Calculated properties

crystal & space group & system & method & remark & result \\
\hline
Zn$_{11}$GaSn & C2/m & - & r2SCAN & - & permittivity at 633 nm (ε1) -47; permittivity at 633 nm (ε2) 26 \\
Sc$_{3}$Ni$_{2}$In$_{3}$ & P$\bar{6}$2m & - & r2SCAN & - & volume 18.9 Å³ per atom \\
BaCuCmSe$_{3}$ & Cmcm & - & r²SCAN+rVV10 shifted to the HSE06 gap & - & calculated onset above band gap 0.62 eV; onset of direct absorption at 10 per μm 3.08 eV; direct absorption at 589 nm 0.024 per μm; efficiency of an ideal solar cell 0.5 μm thick by direct absorption 9.8 % \\
RbAcCr$_{2}$O$_{8}$ & P$\bar{3}$m1 & - & r2SCAN & - & electron effective mass 3.30 electron masses \\
Ac3RuO8 & C2/m & - & r2SCAN & - & energy above hull 29 meV/atom; cohesive energy 5.96 eV/atom; density 8.37 g/cm³; formation energy with spin-orbit coupling -2.664 eV/atom \\
La$_{2}$RhPt & P2$_{1}$/m & - & r2SCAN & - & resistivity times mean free path along worst axis 19.0 ×10⁻¹⁶ Ω m² \\
La$_{4}$Ni$_{6}$Al$_{23}$ & C2/m & - & r2SCAN & - & electrons per atom (filled shells, La 5d) 2.7; band centre from the Fermi level (filled shells, La 5d) -2.46 eV; electrons per atom (filled shells, La 4f) 0.2; band centre from the Fermi level (filled shells, La 4f) -1.66 eV; electrons per atom (filled shells, Ni 3d) 8.9; band centre from the Fermi level (filled shells, Ni 3d) -2.62 eV \\
Mg3Ru & Pmmn & - & r2SCAN & - & reflectance (450 nm) 48 %; reflectance (550 nm) 56 %; reflectance (633 nm) 57 %; reflectance (650 nm) 57 % \\
Ag$_{2}$Hf(BO$_{3}$)$_{2}$ & C2/m & - & r2SCAN & - & gap slope with pressure 34.7 meV/GPa; calculated gap slope with log volume -2.70 eV; hydrostatic bulk modulus 77.9 GPa \\
Gd$_{4}$PdCd & F$\bar{4}$3m & - & r2SCAN & metallic, and in good metals electrons carry most of the heat & bulk over shear modulus 2.27; longitudinal sound speed 3.19 km/s; transverse sound speed 1.68 km/s; mean sound speed 1.88 km/s; Debye temperature 185 K; minimum lattice thermal conductivity 0.40 W/(m K) \\
Ho2Fe17C3 & R-3m & - & r2SCAN & - & site moments without 4f moments (Ho) -0.11 μB; site moments without 4f moments (C) -0.13 μB \\
C$_{18}$H$_{15}$FO & Pc & - & r²SCAN+rVV10 & - & bulk modulus 12 GPa \\
Cs4PbSn3Cl12 & Im-3m & - & r²SCAN+rVV10 & - & volume 34.2 Å³ per atom \\
C$_{12}$H$_{19}$N$_{3}$O$_{3}$ & P2$_{1}$ & - & r²SCAN+rVV10 shifted to the HSE06 gap & - & onset of direct absorption at 1 per μm 5.44 eV; calculated onset above band gap 0.11 eV; onset of direct absorption at 10 per μm 5.60 eV; direct absorption at 589 nm 0.00 per μm; efficiency of an ideal solar cell 0.5 μm thick by direct absorption 0.0 % \\
AuInS$_{2}$ & P2/c & - & HSE06 & - & calculated band gap 1.49 eV \\
CsSr$_{2}$BiO$_{5}$ & Immm & - & r2SCAN & - & distance to the next valence band 0.14 eV \\
CrUMoO$_{6}$ & P$\bar{3}$1c & - & r²SCAN+U & - & electron density of states mass 21 m_e; effective density of conduction states at 300 K 2.5e+21 per cm³; distance to the next conduction band of its spin 0.00 eV; distance to the conduction bottom of the other spin 0.15 eV; hole mass 3.8 m_e; hole density of states mass 3.7 m_e \\
TlFe$_{2}$AuBr$_{8}$ & P$\bar{1}$ & - & r²SCAN+U+rVV10 shifted to the HSE06 gap & - & calculated onset above band gap 0.04 eV; onset of direct absorption at 10 per μm 2.74 eV; direct absorption at 589 nm 0.00 per μm; efficiency of an ideal solar cell 0.5 μm thick by direct absorption 11.3 % \\
TlMgVCl6 & C2/c & - & r²SCAN+U+rVV10 & - & effective density of valence states at 300 K 2e+20 per cm³; distance to the next valence band of its spin 0.00 eV; distance to the valence top of the other spin 0.30 eV \\
monoclinic KZn2AsH2 & P2_1/m & - & r2SCAN & - & electron density of states mass 1.5 m_e; effective density of conduction states at 300 K 4.8e+19 per cm³; distance to the next conduction band 0.59 eV; hole mass 1.4 m_e; hole density of states mass 2.2 m_e; effective density of valence states at 300 K 8e+19 per cm³ \\
Y$_{2}$MnPdO$_{6}$ & P2$_{1}$/c & - & r²SCAN+U & - & elastic constant (C44) 88.4 GPa; elastic constant (C55) 59.8 GPa; elastic constant (C66) 88.6 GPa; elastic constant (C15) -7.5 GPa; elastic constant (C25) -10.5 GPa; elastic constant (C35) 23.9 GPa \\
SnSb$_{2}$Te$_{4}$ & R$\bar{3}$m & - & HSE06 + spin-orbit coupling & - & hole mass in the heaviest direction 0.30 m_e; hole density of states mass 0.085 m_e; effective density of valence states at 300 K 6.2e+17 per cm³ \\
TiMnIrGa & I$\bar{4}$m2 & 193Ir Mössbauer resonance & r2SCAN & - & isomer shift against Ir metal (Ir) 0.63 mm/s \\
Ag2AuSiS4 & I-42m & - & r2SCAN & - & bulk modulus 69 GPa \\